Calculations on orthorhombic Ni4Co3Hf2 (Fmmm) with DFT-r2SCAN yield an average Hf Bader charge of 1.65 e, an average Co Bader charge of -0.36 e and an average Ni Bader charge of -0.56 e.

Calculations on triclinic PdMn2CsBr8 (P-1) with DFT-HSE06 yield a calculated direct band gap of 1.30 eV.

Calculations on tetragonal Zn2Y3 (P4/mmm) with DFT-r2SCAN yield a formation enthalpy of -0.29 eV atom⁻¹.

Calculations on Mo2Pt9Zn (P4/mmm) with DFT-r2SCAN yield a 4d-projected local density of states at the Fermi level per eV per molybdenum atom of 1.53, a 5d-projected local density of states at the Fermi level per eV per platinum atom of 0.58 and a 3d-projected local density of states at the Fermi level per eV per zinc atom of 0.005.

Calculations on C6H14N8O4 (P21/c) with r2SCAN+rVV10 yield a Bader volume averaged over C sites of 6.3 Å³, a Bader volume averaged over H sites of 2.9 Å³, a Bader volume averaged over O sites of 17.8 Å³ and a Bader volume averaged over N sites of 14.9 Å³.

Calculations on rhombohedral silver bismuth sulphide (R-3m) with r2SCAN shifted to the HSE06 gap yield a refractive index extrapolated to infinite wavelength of 3.75, a high-frequency dielectric constant ε_∞ of 14.1, a refractive index at 589 nm of 5.03, a long-wavelength birefringence of 0.192, a Δn(589 nm) of 0.786 and a direct absorption onset at α = 1 μm⁻¹ of 1.85 eV.

With DFT-r2SCAN, we obtain for trigonal Ga2Pt2LaSr (P-3m1) an absolute value of the nuclear quadrupole coupling constant of lanthanum of 42.2 MHz, a highest pure quadrupole resonance frequency of lanthanum of 9.05 MHz, a V_zz at the Ga nucleus of 14.7 ×10²¹ V/m², a Ga-site field-gradient asymmetry parameter of 0.00, an absolute value of the nuclear quadrupole coupling constant of gallium of 60.9 MHz and a highest pure quadrupole resonance frequency of gallium of 30.5 MHz.

Calculations on Co6Ni8Pt (R-3) with DFT-r2SCAN yield a density of states at the Fermi level with spin-orbit coupling of 1.01 per eV per atom and an atomization energy per atom with SOC of 4.63 eV atom⁻¹.

Calculations on monoclinic AlBiS (C2/m) with r2SCAN+rVV10 yield a 6s-projected local density of states at the Fermi level per eV per bismuth atom of 0.013, a 6p-projected local density of states at the Fermi level per eV per bismuth atom of 0.18, a 3p-projected local density of states at the Fermi level per eV per aluminum atom of 0.011 and a 3p-projected local density of states at the Fermi level per eV per sulfur atom of 0.009.

Calculations on monoclinic NpAgK2Cl8 (P2/m) with r2SCAN+rVV10 yield a DOS effective mass m_d* of the conduction band of 2.9 m₀, an effective density of states in the conduction band at 300 K of 1.3e+20 cm⁻³, a splitting between the lowest CB and the next like-spin CB of 1.31 eV, an energy separation to the opposite-spin conduction band minimum of 1.90 eV, an effective mass of holes of 9.8 m₀ and a m*_DOS,h of 5.7 m₀.

With r2SCAN+rVV10, we obtain for triclinic C13H10BrN3O (P-1) a formation enthalpy of -0.09 eV atom⁻¹.

With DFT-r2SCAN, we obtain for KNaAgF6 (C2) a volume magnetization μ_0M of 0.075 T.

Calculations on monoclinic AuPd8P2 (C2/m) with DFT-r2SCAN yield an ε_2^inter(0.5 eV) of 74, an ε_2^inter(0.75 eV) of 47, an ε_2^inter(1 eV) of 35, an ε_2^inter(1.25 eV) of 27, an ε_2^inter(1.5 eV) of 24 and an ε_2^inter(2 eV) of 17.

Calculations on orthorhombic PaBr3Cl (Cmcm) with r2SCAN+rVV10 yield a nearest-neighbour bond length d(Pa–Br) of 2.70 angstrom and a nearest-neighbour bond length d(Pa–Cl) of 2.74 angstrom.

With DFT-r2SCAN, we obtain for La2NiGa7 (P4mm) a bulk modulus of 83 GPa.

Calculations on rhombohedral ZnPtPd2Sc4 (R-3m) with DFT-r2SCAN yield a volume of 18.0 A^3/atom.